Computed values

Formula	Space group	Case	Method	Result
ScTaFe2	#225	-	PBEsol	incompressibility 198 GPa
BN	-	sheet, +0.75% biaxial strain in its plane	HSEsol	ionisation energy 6.72 eV
Cu2In5	#139	under 8 GPa pressure	r²SCAN	calculated bandgap energy 0.00 eV
Cd3HgSeTe3	#160	-	Stillinger-Weber (force field)	volume 32.3 Å3/atom
Ta6AgAl	#200	biaxially strained by -0.75% in the (001) plane	LDA	D_calc 15.24 g/cc; avg. NN distance rNN 2.614 Å; minimum first-shell coordination distance d_min of Al 2.840 Å; distance from aluminum to the furthest atom in its first coordination sphere 2.866 Å; εzz (z normal to the (001) plane) 0.543 %
Ca2RuNbO6	I4/m	on the lattice of Sr2RuNbO6	revPBE	net magnetic moment μ 0.10 μ_B/atom
Li2SbVO6	#148	-	vdW-DF-C09	C13 116.4 GPa; C33 248.6 GPa; C44 114.2 GPa; Poisson's ratio (Voigt–Reuss–Hill average) 0.242; longitudinal acoustic velocity (polycrystalline average) 7.722 km/s; transverse acoustic velocity vT in polycrystalline form 4.503 km/s
ZrVTa2Ti2C6	P3m1	-	PBE	mean density of states in a window of roughly ±0.4 eV centred on EF 0.312 states/eV per atom